PBEsol ΔSCF on r2SCAN+rVV10 geometries run on clean α-Al2O3(0001) surface, C atom (in C2H5; bonded to 2 H and C, and to Al of the surface) of reacted GaEt3 (split into C4H10Ga (on Al and O) and C2H5 (on Al)), coverage 0.73 per nm² (remark: not checked against measurements; other products may be lower) finished: core-level C 1s binding-energy shift (relative to C bonded to 2 H, C and Ga in gaseous GaEt3) = -1.39 eV
hybrid DFT (HSE06) run on zinc-blende boron arsenide, B vacancy, net spin 1 μB at charge -2 and 0 μB at charge -3 finished: generalized coordinate change ΔQ, charge states -2/-3 = 1.41 amu^½ Å, maximum ionic displacement between the -2 and -3 charge states = 0.08 Å
HISS + transition-state theory with a kT/h prefactor run on V_O near the a-Al2O3/a-InGaZn4O7 interface, 1.3 Å into the amorphous Al2O3 from interface 2, total charge +1, reaction: H in the O vacancy → the vacancy + H on a nearby anion (remark: one path at one site in one model; the products have a lower arrangement; not checked against measurements) finished: log10 of the ZPE-corrected reverse rate constant in s⁻¹ at 125 °C = 10.5, log10 of the ZPE-corrected reverse rate constant in s⁻¹ at 400 °C = 11.7
rev-vdW-DF2//r2SCAN+rVV10 run on OH-covered Cu2O(100) (5.6 bridging OH per nm²), a model for native Cu oxide, reaction O-H* + HfCpCl3 → O-HfCl3* + CpH (HfCpCl3 = trichloro(cyclopentadienyl)hafnium), 1.43 nm² cell (remark: not checked against measurements) finished: ΔE_rxn (separated reactants → adsorbed products) = -0.72 eV, overall energy change of reaction from isolated reactants to isolated products = -0.61 eV, desorption energy E_des of the gas-phase product = 0.11 eV
harmonic transition-state theory on rev-vdW-DF2 run on the reaction CH3OH* → CH3O* + H* on Mo(110) precovered with 2.7 CH2CHCH2 per nm², 1.12 nm² cell (remark: this method missed its lab check on clean surfaces' barriers; any barrier to entering the layer is left out) finished: common logarithm of the reaction probability per surface collision from the gas phase at 300 °C, layer blocking not included = 0.0
rev-vdW-DF2//r2SCAN+rVV10 run on (101) surface of α-cristobalite SiO2 with a single-silanol density of 4.9 nm⁻², etch step (*O)3Si(CH3) + H2O(g) → (*O)2Si(CH3)(OH) + *OH (H2O breaking the Si-O back bond), 1.63 nm² cell (remark: not checked against measurements) finished: pre-reaction adsorption energy (negative = favorable) = -0.56 eV, ΔE (separated reactants → product) = -0.05 eV, ΔEr for the best of the sites examined (separated reactants to product) = -0.12 eV
transition-state theory on HSE06-D3(BJ)//r2SCAN+rVV10 run on H-covered Si(111), reaction H* + H* → H2(g) (recombinative desorption) at two neighbouring top atoms (Si-H and Si-H), 1.15 nm² cell (remark: r2SCAN+rVV10 missed its lab check on barriers) finished: decadic logarithm of the kinetic constant for passing over the barrier, k in s⁻¹, at 400 °C = -3.7, decadic logarithm of the kinetic constant for passing over the barrier, k in s⁻¹, at 600 °C = 0.3, decadic logarithm of the kinetic constant for passing over the barrier, k in s⁻¹, at 800 °C = 2.9, decadic logarithm of the kinetic constant for passing over the barrier, k in s⁻¹, at 1000 °C = 4.7
LAK on r2SCAN geometries run on non-crystalline In-Zn oxide of metal composition In:Zn = 5:1, In atom (bonded to 6 O; 3.40 Å from the defect) at interstitial H (charge -1; as a hydroxyl; nearest metals In at 2.5 Å, In at 2.6 Å, In at 2.6 Å, In at 2.7 Å and In at 3.0 Å) (remark: such values missed their lab check, which had only other elements; a learned potential made the glass; it may ionize in a larger cell; metals trap two of the electrons, and in HSE06 such forms are almost never as stable as charge +1; includes a lasting rearrangement of the glass) finished: ¹¹⁵In nuclear quadrupole coupling constant (C_Q) = 219 MHz
scalar-relativistic r2SCAN run on an isolated pair of neutral Mn and I atoms, lowest electronic state found, the interaction energy over the bare nuclei's repulsion (remark: not checked against measurements) finished: screening function at an interatomic distance of 2.2 Å = -0.000244
HSE06 on r2SCAN geometries run on a-InGaZnO (In:Ga:Zn = 2:1:3), O atom (neighbours Zn at 1.86 Å (which has 3 O), In at 2.15 Å (6 O), In at 2.17 Å (6 O), In at 2.31 Å (5 O); 2.54 Å from the defect) at an O vacancy (charge 0; the missing O was bonded to 2 In, 1 Ga and 1 Zn; nearest metals Ga at 1.7 Å, In at 2.1 Å, In at 2.4 Å, Zn at 2.7 Å and Zn at 2.9 Å) (remark: such values missed their lab check; a learned potential made the glass; it may ionize in a larger cell) finished: ¹⁷O QCC (C_Q) = 2.45 MHz, EFG asymmetry parameter η = 0.61
PBE0-D3(BJ)/SMD//B3LYP-D4 run on Si–N bond-breaking reaction between OH⁻ and a cluster mimicking silicon nitride (Si(OH)3-NH2) under aqueous conditions, no further explicit waters, etchant at 1 mol/L, associative path (remark: this method missed its lab check; the change with temperature is unreliable; with so few waters the separated reactants lie too high, so the etchant seems too reactive; ωB97M-V's Si-N barriers are far below those from measured etch rates) finished: log10 of the Eyring rate constant per bond (s⁻¹) at 80 °C and 1 M etchant = -0.5
DFT (PBEsol) run on perovskite CaTiO3 with 3 Y for Ca and 3 Al for Ti in 8 formula units, one quasi-random cell, stress-free, space group P1, pseudocubic axes a ≤ b ≤ c (remark: the same calculation in r2SCAN+rVV10 missed its lab check; the perovskite cell's tilts and polarity may come from its cation order; the cell is polar, so this may be a frozen ferroelectric's response) finished: ω_soft (E ∥ a) = 113 cm⁻¹, ω_soft (E ∥ b) = 100 cm⁻¹, soft-mode frequency along the c axis = 136 cm⁻¹, Δε_soft/ε_ion along a = 0.23, soft-mode fraction of the ionic dielectric constant along b = 0.11, soft-mode share of the c-axis lattice permittivity = 0.10
RPBE//rev-vdW-DF2 run on SiCl3 adsorbed on the Rh(111) surface (remark: the same calculation in rev-vdW-DF2 missed its lab check) finished: E_form (ref. HCl(g), SiH4(g), H2(g)) = -2.77 eV
HSE06 on r2SCAN geometries run on InGaZnO4 in the amorphous state, O atom (bonded to 1 In, 1 Ga and 2 Zn; 3.96 Å from the defect) at an O vacancy holding one H (charge +1; as H on metal; the missing O was bonded to 1 In, 1 Ga and 2 Zn; nearest metals Zn at 2.1 Å, Ga at 2.1 Å, In at 2.1 Å, Zn at 2.3 Å and Zn at 3.3 Å) (remark: such values missed their lab check; a learned potential made the glass) finished: ¹⁷O QCC (C_Q) = -2.57 MHz
harmonic transition-state theory on optB88-vdW//rev-vdW-DF2 run on the reaction Ir(CH2CHCH2)(CO)3* + H* → Ir(CO)3* + CH3CHCH2* on Al/Ir-terminated IrAl(110) (remark: the same calculation in rev-vdW-DF2 missed its lab check on barriers; only an estimate, as no saddle converged) finished: log10(kf/s⁻¹) at 200 °C, per site at unit coverages = 6.6, log10(kf/s⁻¹) at 300 °C, per site at unit coverages = 7.8, log10(kf/s⁻¹) at 400 °C, per site at unit coverages = 8.7, common logarithm of the rate constant of the back reaction in s⁻¹ per site, at 300 °C and unit coverages = 5.8
r2SCAN with spin–orbit coupling + Boltzmann transport with a constant mean free path run on CrB-type HfAl, r2SCAN structure, axes a < c < b (remark: the same calculation in r2SCAN missed its lab check; so anisotropic that a polycrystal's value can lie far from the mean) finished: low-field ordinary Hall constant at 295 K for a field applied along the a direction (positive if hole-like) = 12.8 ×10⁻¹⁰ m³/C, ordinary RH at 295 K (H ∥ b, low-field limit, negative if electron-like) = 1.41 ×10⁻¹⁰ m³/C, low-field ordinary Hall coefficient RH at 295 K for B ∥ c = 2.02 ×10⁻¹⁰ m³/C, ordinary RH at 295 K (low-field limit, directional average, negative if electron-like) = 5.40 ×10⁻¹⁰ m³/C
rev-vdW-DF2 run on GaEt3 adsorbed on Ir(111), with a quarter layer of O in fcc hollows (2×2), coverage 0.98 per nm², intact (remark: at best metastable, as a reacted form is lower in r2SCAN+rVV10) finished: closest bonding distance of adsorbate Ga to surface O = 2.10 Å
r2SCAN+rVV10//rev-vdW-DF2 run on Al3Ti (I4/mmm), (101) surface, outer planes as cut: Al/Al/Al/Ti at depths of 0.0/0.9/1.8/2.6 Å, axes: 3.8 × 3.8 × 8.6 Å (remark: not checked against measurements) finished: electron work function = 4.68 eV
scalar-relativistic PBE0 run on isolated neutral As–Mo diatomic system, lowest electronic state found, head-on collision, by centre-of-mass energy (remark: not checked against measurements) finished: classical turning point at 1 eV = 1.813 Å, classical turning point at 3 eV = 1.735 Å, classical turning point at 10 eV = 1.583 Å, classical turning point at 30 eV = 1.380 Å, classical turning point at 100 eV = 1.109 Å, classical turning point at 300 eV = 0.858 Å
DFT (PBEsol) run on perovskite SrTiO3 with 1 Ba for Sr in 4 formula units, (110) film clamped to the lattice of SrRuO3, space group Pm (remark: not checked against measurements; functionals give different space groups; for one orientation of the dopants) finished: minimum Γ-point optical phonon wavenumber (20-atom cell, without LO/TO splitting) = 40 cm⁻¹, highest optic-mode wavenumber at the Brillouin-zone centre (cell of 20 atoms, LO–TO splitting omitted) = 819 cm⁻¹
r2SCAN+rVV10 run on atomic F adsorbed on TiN(111), with a full layer of NH in the places of the next N, coverage 1.08 per nm² (remark: an idealized termination; a bond of the surface opens) finished: slab deformation energy = 2.85 eV, interaction term of the adsorption energy, with adsorbate and surface in their deformed geometries = -7.22 eV, nonlocal vdW term of the adsorption energy = 0.05 eV, change in zero-point vibrational energy on adsorption = 0.05 eV, highest harmonic ν̃ of the adsorbate = 704 cm⁻¹
one-shot HSE06 on r2SCAN+rVV10 orbitals and geometries run on a free-standing (011) film of 8 cation layers cut from monoclinic (P21/c) ZrO2, with 2 × (O replaced by 2 F) on each face per 38 Å² cell (remark: not checked against measurements; the k-mesh can miss a band edge) finished: depth of the bulk conduction band minimum below the mean vacuum level of the two faces = 4.99 eV
TASK run on V_O near the a-Al2O3/a-InGaZnO4 interface, 5.1 Å into the amorphous InGaZnO4 from interface 1, at a site bonded to 2 Ga + 2 Zn (remark: one site in one model; shallow levels aren't counted; includes a wider rearrangement of the stack; a lower structure may be missing) finished: charge state stable throughout the band gap of amorphous InGaZnO4 = 2 e
r2SCAN+rVV10//rev-vdW-DF2 run on *CH3CHCH2N(CH3)CH3 → *CH3CCH2N(CH3)CH3 + *H on the Ni/Si-terminated NiSi(111) facet (remark: the same calculation in rev-vdW-DF2 missed its lab check) finished: ETS − EIS, with the adsorbed reactant as initial state = 1.17 eV